When a surface O atom (bonded to Si, and to Hf of the adsorbate; 0.2 Å below the adsorbate-free surface's top heavy atom) beside the adsorbed product of the step O-Hf(C5H5)(NMe2)2* + O3 → O-Hf(C5H5)(NMe2)(NMeCH2-OOOH)* (earlier: HfCp(NMe2)3 binds at O-H and loses NMe2 as HNMe2) on α-cristobalite SiO₂(101) surface with 4.9 single silanol groups per nm² (adsorbate coverage of 0.61 per nm²) is calculated with r2SCAN+rVV10 (remark: the product may have lower forms), the bond length O-Si is 1.60 Å and the bond length O-Hf (to the adsorbate) is 1.97 Å.